DFT results

ZnHgMgTe3 (space group Cm, #8) / HSEsol / calculated smallest direct gap: 1.527 eV / hole mass (harmonic mean over directions): 0.256 m_e
Au6NiPd (space group I4/mmm, #139) / EAM (force field) / elastic constant C44: 51.29 GPa / Poisson's ratio (Hill average): 0.406 / longitudinal speed of sound in a polycrystal: 3.498 km/s / transverse speed of sound in a polycrystal: 1.391 km/s / elastic Debye temperature: 186.1 K
LaAs2 (001) surface (space group P21/c, #14), 5.1 Å film / hybrid DFT (HSE06) / calculated smallest direct gap: 0.521 eV
HfSi2 (space group P6222, #180) / MS-B86bl (remark: doubtful: it includes the strain energy of another functional's geometry) / energy of formation: -0.45 eV/atom
In2Ni2Ca (space group I4/mmm, #139) / SevenNet-l3i5 (machine-learned potential) / energy of formation: -0.20 eV/atom
RhCaAsF (100) surface (space group P4/nmm, #129), 10.0 Å film / SOGGA (remark: doubtful: it includes the strain energy of another functional's geometry) / surface energy: 0.97 J/m2
Cu2RuY8 (100) surface (space group C2/m, #12), 8.1 Å film / hybrid DFT (HSE06) / density of states within about 0.2 eV of the Fermi level: 0.715 states/eV per atom
KPbP (space group P63mc), neutral K-on-Pb antisite, 24-atom cell / DFT (r2SCAN) / net spin moment of the cell: 1 μB / largest spin moment on one atom: 0.265 μB
CuPt3Y2Ge4 (space group C222, #21) / DFT (r2SCAN) / density of states within about 0.4 eV of the Fermi level: 0.395 states/eV per atom
MnS2O6F2 (space group P-3, #147), atomically thin sheet, 2 layers / r2SCAN+rVV10 (remark: doubtful) / mean electron mass: 8.05 m_e
NbTiHfSi6 (110) surface (space group Imm2, #44), 9.1 Å film / MS-B86bl / work function: 3.70 eV
barite-type KBF4 / DFT-LDA (remark: doubtful: it includes the strain energy of another functional's geometry) / energy of formation: -3.19 eV/atom; vs measured: formation enthalpy -1887 kJ/mol, or -3.26 eV/atom (single crystal, 298 K, reaction calorimetry)
InTeS2 (10-10) surface (space group R-3m, #166), 6.5 Å film / hybrid DFT (HSE06) / calculated band gap: 0.00 eV
Cr2Ti3C2N3 (space group R-3m, #166), neutral V_Cr center, 40-atom cell / r2SCAN+rVV10 / density of states within about 0.4 eV of the Fermi level: 0.280 states/eV per atom / spin polarisation near the Fermi level: 30.58 % / net spin moment of the cell: 17.4 μB / largest spin moment on one atom: 2.395 μB
Ta3Ru4Al (space group R-3m), (11-20) surface, 8.7 Å film / hybrid DFT (HSE06) (remark: doubtful: it includes the strain energy of another functional's geometry) / surface energy: 2.37 J/m2
Co5RuTaTi (space group Pmm2, #25) / r2SCAN+rVV10 / density of states within about 0.4 eV of the Fermi level: 1.040 states/eV per atom